Simulation summary

r2SCAN+rVV10 run on (0001) surface of fluorinated α-Al₂O₃, 15.3 F atoms/nm², ligand transfer F* + TiCl4 → Cl* + TiFCl3, which hands Cl to a top Al atom (originally bonded to 3 O and 3 F), 1.37 nm² cell (remark: a surface atom is also pulled from its site; the product has a lower form) finished: length of the newly formed Cl-Al bond in the product = 2.06 angstrom